[DFT (PBE)] ZnSiN2 (11-20) (R3m), t_film = 6.1 Å: surface energy = 1.01 J/m2
[PBE+D3(BJ)] AlGa2BAs4 (11-20) (P3m1), t_film = 3.8 Å (remark: doubtful: it includes the strain energy of another functional's geometry): surface energy = 0.59 J/m2
[PET-OMAD-S (machine-learned potential)] half-Heusler SnCuMg (110), t_film = 8.7 Å: surface energy = 0.95 J/m2
[PET-OMat-S (machine-learned potential)] Os (P63/mmc), (10-10) surface, 11.9 Å film: surface energy = 3.26 J/m2